Sn3Bi2Sb6 in R-3m | r²SCAN+rVV10 | stiffness matrix element C11: 86.2 GPa | stiffness matrix element C12: 18.8 GPa | stiffness matrix element C13: 27.5 GPa | stiffness matrix element C33: 48.0 GPa | stiffness matrix element C44: 32.7 GPa | stiffness matrix element C14: -16.4 GPa
SrLaTi2O6 in Pc | r²SCAN+U | V_zz at the Sr nucleus: -3.71 ×10²¹ V/m² | quadrupole asymmetry parameter for strontium: 0.57 | Sr NQCC (absolute value): 27.4 MHz | position of the highest-frequency peak in the strontium NQR spectrum: 4.44 MHz | V_zz at the La nucleus: -9.22 ×10²¹ V/m² | quadrupole asymmetry parameter for lanthanum: 0.56
SmCrB4 in Pbam | DFT-r2SCAN | V_zz at the Cr nucleus: 2.53 ×10²¹ V/m² | quadrupole asymmetry parameter for chromium: 0.45 | Cr NQCC (absolute value): 9.18 MHz | position of the highest-frequency peak in the chromium NQR spectrum: 4.74 MHz
VCoRuZn in F-43m | DFT-r2SCAN | avg. Bader vol. (V): 9.4 Å3 | avg. Bader vol. (Co): 12.5 Å3 | avg. Bader vol. (Ru): 16.9 Å3 | avg. Bader vol. (Zn): 10.8 Å3